Computed values

| Compound | Space group | Theory | Result | expt. |
|---|---|---|---|---|
| RhKF$_{6}$ | R-3, no. 148 | DFT (LDA) | DOS near E$_{F}$ (about ±0.2 eV) 0.794 states/eV per atom; spin polarisation in the vicinity of the Fermi level -99.59 %; largest on-site spin moment 1.107 μ_B | - |
| Hf4CO3 | P4/mmm | HISS | DOS near E$_{F}$ (about ±0.2 eV) 0.338 states/eV per atom | - |
| CoPtHf$_{4}$ | P4/mmm, no. 123 | DFT (LDA) | DOS near E$_{F}$ (about ±0.2 eV) 0.795 states/eV per atom; largest on-site spin moment 0.000 μ_B | - |
| In$_{3}$Ba$_{2}$Ge | R-3m, no. 166 | SCAN+rVV10 | DOS near E$_{F}$ (about ±0.2 eV) 0.428 states/eV per atom | - |
| Ge$_{3}$S$_{2}$Se$_{4}$ | P3m1, no. 156 | DFT (LDA) | DOS near E$_{F}$ (about ±0.2 eV) 0.299 states/eV per atom | - |
| Mn$_{2}$CSb | P6$_{3}$/mmc, no. 194 | r²SCAN+SOC | DOS near E$_{F}$ (about ±0.2 eV) 0.468 states/eV per atom; largest on-site spin moment 2.818 μ_B; max. abs. orbital moment on a single atom 0.018 μ_B | - |
| Au$_{5}$Pd | Cmmm, no. 65 | BLYP | DOS near E$_{F}$ (about ±0.2 eV) 0.311 states/eV per atom | - |
| Pd$_{4}$Si | Cmmm, no. 65 | DFT-HSE06 | DOS near E$_{F}$ (about ±0.2 eV) 0.268 states/eV per atom; Hill shear modulus 54.54 GPa; Hill-averaged Young's modulus 147.7 GPa; Poisson's ratio (Hill) 0.354; longitudinal wave speed c$_{L}$ in a polycrystal 4.926 km s⁻¹; aggregate shear-wave velocity V$_{S}$ 2.339 km s⁻¹ | Pd4Si (amorphous): shear modulus 35.5 GPa (293 K), Young's modulus 88 GPa, Poisson's ratio 0.4 |
| Zn$_{2}$Ir$_{3}$La | P6/mmm, no. 191 | BEEF-vdW | DOS near E$_{F}$ (about ±0.2 eV) 0.808 states/eV per atom | - |
| LaNi2B2C | I4/mmm | DFT (LDA) | DOS near E$_{F}$ (about ±0.2 eV) 0.368 states/eV per atom | - |
| Cr$_{2}$NbTa$_{3}$ | P4/mmm, no. 123 | DFT-PBEsol | DOS near E$_{F}$ (about ±0.2 eV) 1.056 states/eV per atom; Hill shear modulus 48.21 GPa; Hill-averaged Young's modulus 134.7 GPa; C11 328.5 GPa; C12 173.8 GPa; C13 162.2 GPa | - |
| TiAg3S4 | P-43m | DFT-PBEsol | DOS near E$_{F}$ (about ±0.2 eV) 0.620 states/eV per atom; Hill shear modulus 10.74 GPa; Hill-averaged Young's modulus 28.85 GPa; C11 59.84 GPa; C12 15.92 GPa; C44 6.36 GPa | - |